Calculated properties

1. ordered Y₃GeTe₁.₅S₀.₅ [C2/m]: r2SCAN+rVV10 Te 5s PDOS per atom integrated over occupied states 1.6, EF-referenced center of mass of the occupied Te 5s partial DOS -12.38 eV, Te 5p PDOS per atom integrated over occupied states 4.6, EF-referenced center of mass of the occupied Te 5p partial DOS -4.01 eV, S 3p PDOS per atom integrated over occupied states 4.7, EF-referenced center of mass of the occupied S 3p partial DOS -5.25 eV
2. Sr(OH)Cl [P63mc]: r2SCAN meta-GGA electron effective mass for density of states calculations 0.42 m_e, NC (300 K) 6.9e+18 cm^-3, energy difference between the first and second conduction bands 0.92 eV, mh 10 m_e, DOS effective mass m*_DOS (holes) 35 m_e, effective DOS Nv (T = 300 K) 5.2e+21 cm^-3